First-principles data

Calculations on the Lu + Pt system (two neutral atoms in free space) (lowest electronic state found, relative to the separate atoms) with scalar-relativistic LDA (remark: not checked against measurements; lacks spin-orbit coupling, which matters here) yield an interaction energy (1.8 Å apart) of -1.925 eV and an interaction energy (2 Å apart) of -5.687 eV. Calculations on the O + I system (two neutral atoms in free space) (lowest electronic state found, relative to the separate atoms) with scalar-relativistic PBE0 (remark: not checked against measurements) yield an interaction energy (0.2 Å apart) of 7801.4 eV, an interaction energy (0.25 Å apart) of 4808.8 eV, an interaction energy (0.3 Å apart) of 3168.6 eV, an interaction energy (0.35 Å apart) of 2208.1 eV, an interaction energy (0.4 Å apart) of 1591.0 eV and an interaction energy (0.45 Å apart) of 1160.4 eV. Calculations on the Ca + Sn system (two neutral atoms in free space) (lowest electronic state found, relative to the separate atoms) with scalar-relativistic Hartree-Fock (remark: not checked against measurements) yield an interaction energy (1.2 Å apart) of 81.22 eV, an interaction energy (1.3 Å apart) of 56.90 eV, an interaction energy (1.4 Å apart) of 40.03 eV, an interaction energy (1.5 Å apart) of 28.43 eV, an interaction energy (1.6 Å apart) of 20.49 eV and an interaction energy (1.8 Å apart) of 10.96 eV. Calculations on the Be + O system (two neutral atoms in free space) (lowest electronic state found, relative to the separate atoms) with scalar-relativistic CCSD(T) (remark: not checked against measurements) yield an interaction energy (0.9 Å apart) of 7.211 eV, an interaction energy (1 Å apart) of 0.978 eV, an interaction energy (1.1 Å apart) of -2.325 eV and an interaction energy (1.2 Å apart) of -3.878 eV. Calculations on the Mn + Pd system (two neutral atoms in free space) (lowest electronic state found, relative to the separate atoms) with scalar-relativistic ωB97M-V (remark: not checked against measurements) yield an interaction energy (0.6 Å apart) of 1011.6 eV, an interaction energy (0.7 Å apart) of 553.0 eV, an interaction energy (0.8 Å apart) of 317.5 eV, an interaction energy (0.9 Å apart) of 190.3 eV, an interaction energy (1 Å apart) of 117.2 eV and an interaction energy (1.1 Å apart) of 72.88 eV. Calculations on an isolated pair of neutral Ag and Cs atoms (lowest electronic state found, relative to the separate atoms) with scalar-relativistic LDA (remark: not checked against measurements) yield an interaction energy (2.4 Å apart) of -1.125 eV and an interaction energy (2.6 Å apart) of -1.718 eV. Calculations on the Fe + Pd system (two neutral atoms in free space) (lowest electronic state found, relative to the separate atoms) with scalar-relativistic PBE0 (remark: not checked against measurements) yield an interaction energy (0.7 Å apart) of 552.7 eV, an interaction energy (0.8 Å apart) of 316.4 eV, an interaction energy (0.9 Å apart) of 188.9 eV, an interaction energy (1 Å apart) of 115.6 eV, an interaction energy (1.1 Å apart) of 71.94 eV and an interaction energy (1.2 Å apart) of 45.06 eV. With scalar-relativistic LDA, we obtain for the Li + Ar system (two neutral atoms in free space) (lowest electronic state found, relative to the separate atoms) (remark: not checked against measurements) an interaction energy (3.25 Å apart) of -0.023 eV. With scalar-relativistic PBE0, we obtain for the Ne + Ge system (two neutral atoms in free space) (lowest electronic state found, relative to the separate atoms) (remark: not checked against measurements) an interaction energy (1.6 Å apart) of 3.365 eV, an interaction energy (1.8 Å apart) of 1.539 eV, an interaction energy (2 Å apart) of 0.704 eV, an interaction energy (2.2 Å apart) of 0.311 eV, an interaction energy (2.4 Å apart) of 0.127 eV and an interaction energy (2.6 Å apart) of 0.045 eV. With scalar-relativistic LDA, we obtain for the Mn + Cd system (two neutral atoms in free space) (lowest electronic state found, relative to the separate atoms) (remark: not checked against measurements) an interaction energy (0.3 Å apart) of 7730.5 eV, an interaction energy (0.35 Å apart) of 5197.8 eV, an interaction energy (0.4 Å apart) of 3621.2 eV, an interaction energy (0.45 Å apart) of 2606.0 eV, an interaction energy (0.5 Å apart) of 1924.4 eV and an interaction energy (0.6 Å apart) of 1034.9 eV. Calculations on the N + Ni system (two neutral atoms in free space) (lowest electronic state found, relative to the separate atoms) with scalar-relativistic LDA (remark: not checked against measurements) yield an interaction energy (0.9 Å apart) of 30.77 eV, an interaction energy (1 Å apart) of 15.60 eV, an interaction energy (1.1 Å apart) of 6.364 eV, an interaction energy (1.2 Å apart) of 0.840 eV, an interaction energy (1.3 Å apart) of -2.283 eV and an interaction energy (1.4 Å apart) of -3.876 eV. Calculations on the Kr + Os system (two neutral atoms in free space) (lowest electronic state found, relative to the separate atoms) with scalar-relativistic MP2 (remark: not checked against measurements; lacks spin-orbit coupling, which matters here) yield an interaction energy (1.8 Å apart) of 7.291 eV, an interaction energy (2.2 Å apart) of 1.784 eV, an interaction energy (2.4 Å apart) of 0.919 eV, an interaction energy (2.6 Å apart) of 0.532 eV, an interaction energy (2.8 Å apart) of 0.324 eV and an interaction energy (3 Å apart) of 0.186 eV. With scalar-relativistic Hartree-Fock, we obtain for the Li + Cr system (two neutral atoms in free space) (lowest electronic state found, relative to the separate atoms) (remark: not checked against measurements) an interaction energy (0.3 Å apart) of 704.6 eV, an interaction energy (0.35 Å apart) of 481.4 eV, an interaction energy (0.4 Å apart) of 340.7 eV, an interaction energy (0.45 Å apart) of 249.3 eV, an interaction energy (0.5 Å apart) of 188.1 eV and an interaction energy (0.6 Å apart) of 114.5 eV. Calculations on an isolated pair of neutral Cr and Mo atoms (lowest electronic state found, relative to the separate atoms) with scalar-relativistic PBE0 (remark: not checked against measurements) yield an interaction energy (0.25 Å apart) of 10315.3 eV, an interaction energy (0.3 Å apart) of 6816.4 eV, an interaction energy (0.35 Å apart) of 4541.5 eV, an interaction energy (0.4 Å apart) of 3159.8 eV, an interaction energy (0.45 Å apart) of 2268.8 eV and an interaction energy (0.5 Å apart) of 1661.4 eV. With scalar-relativistic Hartree-Fock, we obtain for the I + Bi system (two neutral atoms in free space) (lowest electronic state found, relative to the separate atoms) (remark: not checked against measurements) an interaction energy (0.9 Å apart) of 629.1 eV, an interaction energy (1 Å apart) of 402.6 eV and an interaction energy (1.1 Å apart) of 261.6 eV. Calculations on the Sc + Kr system (two neutral atoms in free space) (lowest electronic state found, relative to the separate atoms) with scalar-relativistic PBE0 (remark: not checked against measurements) yield an interaction energy (0.25 Å apart) of 8165.6 eV, an interaction energy (0.3 Å apart) of 5341.3 eV, an interaction energy (0.35 Å apart) of 3708.8 eV, an interaction energy (0.4 Å apart) of 2610.7 eV, an interaction energy (0.45 Å apart) of 1836.0 eV and an interaction energy (0.5 Å apart) of 1331.0 eV.